Computed values

According to ωB97M-V/SMD//B3LYP-D4, the reaction intermediate of aqueous Mo–N bond cleavage by HCl in MoO$_2$(OH)-NHMoO$_2$OH, a molecular cluster representing the oxidized surface of Mo nitride (3 further explicit waters, etchant at 1 mol/L, its parts already together, a path on which the metal first binds the new group; at this point: with the bond whole and a new group other than water on the metal) has a Wiberg bond order (WBO) of the molybdenum–nitrogen bond to the leaving group of 0.48, a q$_{IAO}$(central Mo) of 1.73 e, an IAO charge on the leaving N of -0.92 e and a Wiberg bond order of the new Mo–Cl bond of 0.67.